{"formula": "InGaBi2", "sg": "Pmm2", "case": "with the lattice vectors of InGaSb2", "xc": "TASK", "density of states N(E) averaged over approximately E_F ± 0.2 eV [states/eV per atom]": 0.337, "mean Fermi velocity ⟨v_F⟩ [10⁵ m/s]": 11.76}
{"formula": "CuSnSb", "sg": "P3m1", "xc": "SevenNet-l3i5 (machine-learned potential)", "remark": "doubtful: it relaxed to a cell whose proportions differ from the given one's by over 8%; without LO-TO splitting", "maximum zone-center phonon frequency (no LO-TO splitting) [1/cm]": 153}
{"formula": "YZrBi", "sg": "P4/nmm", "xc": "r2SCAN meta-GGA", "a [angstrom]": 4.365, "unit cell dimension c [angstrom]": 8.394, "ρ [g/cc]": 8.080, "average nearest-neighbor distance [angstrom]": 3.126}
{"formula": "GeSn2", "sg": "P3m1", "case": "uniaxially strained by +1.5% along [0001]", "xc": "HSE06 hybrid DFT", "calculated band-gap energy [eV]": 0.00}